1. trigonal MgCd₄Zn₃S₈ (space group P3m1, trigonal), -1.6% axial strain in the [0001] direction: GAM directional harmonic mean hole mass ⟨1/m_h*⟩⁻¹ 0.619 m0
2. orthorhombic TeOI₂ (space group Pmmn, orthorhombic): r²SCAN+D3(BJ) average volume per atom 33.2 Å³/atom